Simulation summary

Calculations on TaOBr3 (space group Aem2) with MS1 (remark: doubtful: it includes the strain energy of another functional's geometry) yield a ΔHf of -1.52 eV/atom.
Calculations on Zr2MoGe2 (space group No. 127) (under biaxial strain of +3% in the (100) plane) with PBEsol yield a strain energy Es of 21.36 meV atom⁻¹ and an average in-plane stress (tensile positive) of 6.801 GPa.
Calculations on KTlCl2 (space group No. 166) with PBEsol yield a single-crystal elastic constant C33 of 28.20 GPa, a single-crystal elastic constant C44 of 14.84 GPa, a polycrystalline Poisson's ratio ν (Hill average) of 0.315, a polycrystalline longitudinal elastic wave velocity vl of 2.793 km/s, a transverse elastic wave velocity in the polycrystal of 1.452 km/s and a Debye characteristic temperature from elastic data of 153.8 K.
Calculations on SnVF5 (space group No. 71) (ferromagnetic configuration) with PBEsol yield a density of electronic states g(E) within roughly 0.4 eV on either side of the Fermi level of 0.454 states/eV per atom, a near-EF spin polarization of 100 %, a polycrystalline shear modulus in the Voigt-Reuss-Hill approximation of 23.19 GPa, a Hill-averaged Young's modulus of 63.18 GPa, a highest spin moment of any atom of 1.599 Bohr magnetons and a polycrystalline Poisson's ratio ν (Hill average) of 0.362.
With PBEsol, we obtain for Co4PtNi3 (space group No. 12) an a of 16.86 angstrom, a b of 2.537 angstrom, a lattice parameter c of 4.303 angstrom, a theoretical density of 11.32 g/cm^3, a mean nearest-neighbour (NN) spacing of 2.458 angstrom and a β angle of the conventional unit cell of 104.8 deg.
With r²SCAN, we obtain for Zr3HfO8 (space group Pmm2) (remark: doubtful) a hole effective mass (harmonic mean over directions) of 1.607 mₑ.
Calculations on normal spinel magnesium aluminate (under biaxial strain of -1.5% in the (110) plane) with HSE06 yield an electron effective mass m* of 0.39 mₑ.
Calculations on CsCrSe2 (space group No. 166) with HSE06 yield a calculated Eg of 1.81 eV.
Calculations on tetragonal yttrium niobate with PBEsol yield an electron effective mass m* of 2.09 mₑ.
Calculations on Pb3CdSe2Te2 (space group No. 166) (under biaxial strain of -0.75% in the (11-20) plane) with GFN1-xTB (tight binding) yield a V/N of 27.5 Å3/atom.
Calculations on CdNi5 (space group Cmmm) with rVV10 yield a ΔHf of 0.09 eV/atom.
Calculations on ordered MgS0.5Te0.5 (space group No. 43) with HSE06 yield a V/N of 27.6 Å3/atom.